Simulation summary

GGA-PBEsol predicts that the (110) surface of MnPd2Sn (Fm-3m) (4.5 Å film) has a work function φ of 4.40 eV.
r2SCAN meta-GGA predicts that Al3 Co2 Ti1 (P4/mmm) has a formation energy from the elements of -0.50 eV per atom.
PET-MAD-S 1.6 (machine-learned potential) gives the (100) face of Al1 Cu1 Pd2 (I4/mmm) (t_film = 6.0 Å) a surface energy of 1.69 J/m2.
GGA-PBEsol predicts that the (110) face of Au1 Bi1 Pd2 (Fm-3m) (t_film = 9.3 Å) has a surface energy of 0.86 J/m2.
r²SCAN+SOC predicts that a neutral C interstitial defect in Ba2 Rh1 (P-3m1) (cell size N_atoms = 36) has a density of electronic states g(E) within roughly 0.4 eV on either side of the Fermi level of 0.584 states/eV per atom.
r2SCAN meta-GGA gives the (100) face of Ga5 P1 Sb4 (Imm2) (t_film = 4.2 Å) a surface energy of 0.47 J/m2.
GGA-PBEsol gives Li1 Na1 O2 Zn1 (C2/m) an incompressibility of 71 GPa.
HSE06+D3(BJ) gives Hf1 S2 Se2 Zr1 (Pm) (remark: doubtful) an average electron effective mass of 0.59 m_e.